Calculated properties

Within DFT (r2SCAN), cubic Cu₃MgScSe₄ (P4̄3m, no. 215) (temperature: 300 K) is found to have a cubic anharmonic force as a percentage of the harmonic force at classical thermal displacements of 22, a percentage of the inverse lifetime of heat-carrying phonons due to four-phonon collisions of 14 and a coherences' conductivity κC as a percentage of total lattice thermal conductivity of 6. tetragonal Ba₃TiS₅ (I4/mcm, no. 140) (temperature: 300 K) was studied in r2SCAN+rVV10, where its cubic anharmonic force as a percentage of the harmonic force at classical thermal displacements equals 18, its percentage of the inverse lifetime of heat-carrying phonons due to four-phonon collisions equals 18 and its coherences' conductivity κC as a percentage of total lattice thermal conductivity equals 27. Within DFT (r2SCAN), cubic MgZn₃Se₄ (P4̄3m, no. 215) (temperature: 300 K) is found to have a cubic anharmonic force as a percentage of the harmonic force at classical thermal displacements of 21, a percentage of the inverse lifetime of heat-carrying phonons due to four-phonon collisions of 16 and a coherences' conductivity κC as a percentage of total lattice thermal conductivity of 1. Ba2AlH7 (C2/c) (at 600 K) was studied in DFT (r2SCAN), where its cubic anharmonic force as a percentage of the harmonic force at classical thermal displacements equals 30, its percentage of the inverse lifetime of heat-carrying phonons due to four-phonon collisions equals 13 and its coherences' conductivity κC as a percentage of total lattice thermal conductivity equals 23. Within DFT (r2SCAN), orthorhombic PbAl₂S₄ (Cccm, no. 66) (temperature: 300 K) is found to have a cubic anharmonic force as a percentage of the harmonic force at classical thermal displacements of 16, a percentage of the inverse lifetime of heat-carrying phonons due to four-phonon collisions of 24 and a coherences' conductivity κC as a percentage of total lattice thermal conductivity of 16. BaSrMgSe3 (Pnma) (at 300 K) was studied in r2SCAN+rVV10, where its cubic anharmonic force as a percentage of the harmonic force at classical thermal displacements equals 19, its percentage of the inverse lifetime of heat-carrying phonons due to four-phonon collisions equals 11 and its coherences' conductivity κC as a percentage of total lattice thermal conductivity equals 10. Within r2SCAN+U, Sr2CrVO6 (Fm-3m) (at 600 K) is found to have a cubic anharmonic force as a percentage of the harmonic force at classical thermal displacements of 21, a percentage of the inverse lifetime of heat-carrying phonons due to four-phonon collisions of 21 and a coherences' conductivity κC as a percentage of total lattice thermal conductivity of 17. orthorhombic MgNi₂O₃ (Immm, no. 71) (temperature: 300 K) was studied in r2SCAN+U, where its cubic anharmonic force as a percentage of the harmonic force at classical thermal displacements equals 16, its percentage of the inverse lifetime of heat-carrying phonons due to four-phonon collisions equals 6 and its coherences' conductivity κC as a percentage of total lattice thermal conductivity equals 1. Within r2SCAN+U, tetragonal ZnV₂O₄ (I4₁/a, no. 88) (temperature: 300 K) is found to have a cubic anharmonic force as a percentage of the harmonic force at classical thermal displacements of 17, a percentage of the inverse lifetime of heat-carrying phonons due to four-phonon collisions of 4 and a coherences' conductivity κC as a percentage of total lattice thermal conductivity of 1. Within r2SCAN+rVV10, tetragonal HoAgTe₂ (P4̄2₁m, no. 113) (temperature: 300 K) is found to have a cubic anharmonic force as a percentage of the harmonic force at classical thermal displacements of 23, a percentage of the inverse lifetime of heat-carrying phonons due to four-phonon collisions of 13 and a coherences' conductivity κC as a percentage of total lattice thermal conductivity of 12. tetragonal Cu₂InAlSe₄ (I4̄2m, no. 121) (temperature: 300 K) was studied in DFT (r2SCAN), where its cubic anharmonic force as a percentage of the harmonic force at classical thermal displacements equals 21, its percentage of the inverse lifetime of heat-carrying phonons due to four-phonon collisions equals 17 and its coherences' conductivity κC as a percentage of total lattice thermal conductivity equals 2. Within DFT (r2SCAN), C15 TiCo₂ (temperature: 300 K) is found to have a cubic anharmonic force as a percentage of the harmonic force at classical thermal displacements of 13, a percentage of the inverse lifetime of heat-carrying phonons due to four-phonon collisions of 8 and a coherences' conductivity κC as a percentage of total lattice thermal conductivity of 3. tetragonal Li₂TeO₄ (P4₁22, no. 91) (temperature: 300 K) was studied in DFT (r2SCAN), where its cubic anharmonic force as a percentage of the harmonic force at classical thermal displacements equals 15, its percentage of the inverse lifetime of heat-carrying phonons due to four-phonon collisions equals 6 and its coherences' conductivity κC as a percentage of total lattice thermal conductivity equals 11. monoclinic PdGeO₄ (C2/m, no. 12) (temperature: 600 K) was studied in r2SCAN+rVV10, where its cubic anharmonic force as a percentage of the harmonic force at classical thermal displacements equals 16, its percentage of the inverse lifetime of heat-carrying phonons due to four-phonon collisions equals 6 and its coherences' conductivity κC as a percentage of total lattice thermal conductivity equals 1. Within DFT (r2SCAN), LaYbO₃ perovskite (temperature: 300 K) is found to have a cubic anharmonic force as a percentage of the harmonic force at classical thermal displacements of 15, a percentage of the inverse lifetime of heat-carrying phonons due to four-phonon collisions of 18 and a coherences' conductivity κC as a percentage of total lattice thermal conductivity of 15. Within r2SCAN+rVV10, Zn3BeTe4 (I-42m) (at 300 K) is found to have a cubic anharmonic force as a percentage of the harmonic force at classical thermal displacements of 20, a percentage of the inverse lifetime of heat-carrying phonons due to four-phonon collisions of 14 and a coherences' conductivity κC as a percentage of total lattice thermal conductivity of 1. Within DFT (r2SCAN), Ca2Al2O5 (Ima2) (at 600 K) is found to have a cubic anharmonic force as a percentage of the harmonic force at classical thermal displacements of 20, a percentage of the inverse lifetime of heat-carrying phonons due to four-phonon collisions of 17 and a coherences' conductivity κC as a percentage of total lattice thermal conductivity of 36. Within DFT (r2SCAN), tetragonal Hf₂TiPt₄Sb₄ (I4̄2m, no. 121) (temperature: 300 K) is found to have a cubic anharmonic force as a percentage of the harmonic force at classical thermal displacements of 15, a percentage of the inverse lifetime of heat-carrying phonons due to four-phonon collisions of 3 and a coherences' conductivity κC as a percentage of total lattice thermal conductivity of 1. Within DFT (r2SCAN), SrZnPF (P4/nmm) (at 600 K) is found to have a cubic anharmonic force as a percentage of the harmonic force at classical thermal displacements of 30, a percentage of the inverse lifetime of heat-carrying phonons due to four-phonon collisions of 13 and a coherences' conductivity κC as a percentage of total lattice thermal conductivity of 9. Within r2SCAN+rVV10, WMoS4 (P-3m1) (at 600 K) is found to have a cubic anharmonic force as a percentage of the harmonic force at classical thermal displacements of 17, a percentage of the inverse lifetime of heat-carrying phonons due to four-phonon collisions of 9 and a coherences' conductivity κC as a percentage of total lattice thermal conductivity of 0.00. orthorhombic MgVO₃ (Cmcm, no. 63) (temperature: 600 K) was studied in r2SCAN+U, where its cubic anharmonic force as a percentage of the harmonic force at classical thermal displacements equals 21, its percentage of the inverse lifetime of heat-carrying phonons due to four-phonon collisions equals 33 and its coherences' conductivity κC as a percentage of total lattice thermal conductivity equals 10. monoclinic Li₃Sc(BO₃)₂ (P2₁/c, no. 14) (temperature: 600 K) was studied in DFT (r2SCAN), where its cubic anharmonic force as a percentage of the harmonic force at classical thermal displacements equals 20, its percentage of the inverse lifetime of heat-carrying phonons due to four-phonon collisions equals 18 and its coherences' conductivity κC as a percentage of total lattice thermal conductivity equals 29. β-TeO₃ (temperature: 600 K) was studied in DFT (r2SCAN), where its cubic anharmonic force as a percentage of the harmonic force at classical thermal displacements equals 18, its percentage of the inverse lifetime of heat-carrying phonons due to four-phonon collisions equals 5 and its coherences' conductivity κC as a percentage of total lattice thermal conductivity equals 2. monoclinic MnHfO₄ (P2/c, no. 13) (temperature: 600 K) was studied in r2SCAN+U, where its cubic anharmonic force as a percentage of the harmonic force at classical thermal displacements equals 17, its percentage of the inverse lifetime of heat-carrying phonons due to four-phonon collisions equals 24 and its coherences' conductivity κC as a percentage of total lattice thermal conductivity equals 25. Within DFT (r2SCAN), monoclinic LaAu₂O₄ (C2/c, no. 15) (temperature: 300 K) is found to have a cubic anharmonic force as a percentage of the harmonic force at classical thermal displacements of 17, a percentage of the inverse lifetime of heat-carrying phonons due to four-phonon collisions of 5 and a coherences' conductivity κC as a percentage of total lattice thermal conductivity of 4. Within r2SCAN+rVV10, matlockite-type CaHBr (temperature: 600 K) is found to have a cubic anharmonic force as a percentage of the harmonic force at classical thermal displacements of 27, a percentage of the inverse lifetime of heat-carrying phonons due to four-phonon collisions of 12 and a coherences' conductivity κC as a percentage of total lattice thermal conductivity of 9. trigonal MgZn₄O₅ (P3m1, no. 156) (temperature: 300 K) was studied in DFT (r2SCAN), where its cubic anharmonic force as a percentage of the harmonic force at classical thermal displacements equals 21 and its percentage of the inverse lifetime of heat-carrying phonons due to four-phonon collisions equals 9. cubic TiMnCoSi (F4̄3m, no. 216) (temperature: 300 K) was studied in DFT (r2SCAN), where its cubic anharmonic force as a percentage of the harmonic force at classical thermal displacements equals 9, its percentage of the inverse lifetime of heat-carrying phonons due to four-phonon collisions equals 8 and its coherences' conductivity κC as a percentage of total lattice thermal conductivity equals 0.00. rhombohedral Ba₇Ti₂Nb₄O₂₁ (R3̄m, no. 166) (temperature: 600 K) was studied in DFT (r2SCAN), where its cubic anharmonic force as a percentage of the harmonic force at classical thermal displacements equals 22, its percentage of the inverse lifetime of heat-carrying phonons due to four-phonon collisions equals 13 and its coherences' conductivity κC as a percentage of total lattice thermal conductivity equals 39. Within DFT (r2SCAN), SrLaCuS3 (Pnma) (at 600 K) is found to have a cubic anharmonic force as a percentage of the harmonic force at classical thermal displacements of 28, a percentage of the inverse lifetime of heat-carrying phonons due to four-phonon collisions of 11 and a coherences' conductivity κC as a percentage of total lattice thermal conductivity of 23. trigonal CaSbAsO₆ (P3̄1c, no. 163) (temperature: 600 K) was studied in DFT (r2SCAN), where its cubic anharmonic force as a percentage of the harmonic force at classical thermal displacements equals 17, its percentage of the inverse lifetime of heat-carrying phonons due to four-phonon collisions equals 6 and its coherences' conductivity κC as a percentage of total lattice thermal conductivity equals 8. orthorhombic CaSn₂O₅ (Cmcm, no. 63) (temperature: 300 K) was studied in DFT (r2SCAN), where its cubic anharmonic force as a percentage of the harmonic force at classical thermal displacements equals 14, its percentage of the inverse lifetime of heat-carrying phonons due to four-phonon collisions equals 20 and its coherences' conductivity κC as a percentage of total lattice thermal conductivity equals 8.